| compound | system | functional | remark | F dissociation energy to interstitial F 4.7 Å into a-HfO₂, EF at the VBM of a-HfO₂ [eV] | fluorine binding energy with respect to interstitial F 4.7 Å into amorphous HfO₂ (positive = bound), Fermi level in the middle of the amorphous HfO₂ band gap [eV] |
|---|---|---|---|---|---|
| O vacancy with added F near the amorphous HfO₂/amorphous SiO₂ interface | 2.7 Å into the amorphous HfO2 from interface 1 | r2SCAN | one site in one model; includes a wider rearrangement of the stack; a lower structure may be missing; not checked against measurements | 1.68 | 1.68 |